[r2SCAN+rVV10] freestanding (001)-oriented Hf0.5Zr0.5O2 thin film 6 cation layers thick, cut from the ferroelectric orthorhombic Pca2_1 phase, polar axis c, Hf and Zr in alternate planes, with 2 × (O replaced by NH) on each face per 26 Å² cell, faces named by its polarization as cut (remark: not checked against measurements; the film left that phase as it relaxed, and what it became depends on the search; rough, as the bare film leaves this phase): energy change from the bare film (per O replaced by NH, taking up NH3 and giving off H2O, negative if favorable) = 0.947 eV
[rev-vdW-DF2//r2SCAN+rVV10] m-HfO2(001) with 7.6 bridging OH nm⁻², after Cl substitution of 0.9 OH nm⁻², reaction OH(surface) + HCl(g) → Cl(surface) + H2O(g), 1.05 nm² surface cell (remark: not checked against measurements): mean reaction energy (from zero up to this coverage) = 0.08 eV
[binary-encounter-Bethe (BEB) theory on Hartree-Fock orbitals with an ωB97M-V threshold] gaseous WF2Cl3, name: trichlorodifluorotungsten (remark: not checked against measurements; Hartree-Fock's electronic state may differ from DFT's): total electron-impact ionization cross section at 10 eV = 0.0402 Å², total electron-impact ionization cross section at 12 eV = 0.177 Å², total electron-impact ionization cross section at 15 eV = 1.09 Å², total electron-impact ionization cross section at 20 eV = 3.88 Å², total electron-impact ionization cross section at 30 eV = 8.47 Å², total electron-impact ionization cross section at 50 eV = 12.6 Å²
[PBE0-D3(BJ)] the gas-phase reaction Zr(tBu)(NMe2)3 → Zr(NMe2)3 + tBu: Zr-C distance to the leaving ligand in the reactant = 2.288 Å, total Wiberg-Mayer bond order to the leaving ligand = 0.70, relaxed force constant of the bond that breaks = 152 N/m, Bader charge on the leaving ligand in the reactant = -0.57 e, electronic dissociation energy to unrelaxed fragments = 300 kJ/mol
[r2SCAN-D4//ωB97X-D3(BJ)] gas-phase ion-pair formation e⁻ + RhCp(cod) → RhCp⁻ + cod⁺ + e⁻, cod: 1,5-cyclooctadiene (remark: not checked against measurements; the double hybrid and the other functionals disagree): thermochemical threshold energy at 0 K = 11.38 eV
[ωB97M-V//ωB97X-D3(BJ)] gas-phase dissociative ionization e⁻ + SnMe(OMe) → Sn(OMe)⁺ + CH3 + 2 e⁻ (remark: not checked against measurements): thermochemical threshold energy at 0 K = 8.90 eV
[RPBE//r2SCAN+rVV10] low-cristobalite SiO2(101) with 4.9 single silanol groups per square nanometre, reaction O-AlMe(OiPr)* + H → O-AlMe* + iPrOH (ligand's removal by a hydrogen atom; following O-H* + AlMe2(OiPr) → O-AlMe(OiPr)* + CH4; the grafted Al is bonded to one O and one OH of the surface), 1.63 nm² surface cell (remark: not checked against measurements): adsorption energy before reaction (negative if bound) = 0.09 eV, reaction energy (from the separated reactants to the separated products) = 0.20 eV, reaction energy (from the separated reactants to the adsorbed products, before desorption) = 0.23 eV, desorption energy of the gaseous product = -0.03 eV
[scalar-relativistic r2SCAN] single gas-phase pair of neutral V and Se atoms, in the lowest electronic state located: highest occupied orbital energy (0.25 Å apart) = -2.33 eV, highest occupied orbital energy (0.3 Å apart) = -2.73 eV, highest occupied orbital energy (0.35 Å apart) = -2.80 eV, highest occupied orbital energy (0.4 Å apart) = -3.98 eV, highest occupied orbital energy (0.45 Å apart) = -4.02 eV, highest occupied orbital energy (0.5 Å apart) = -3.92 eV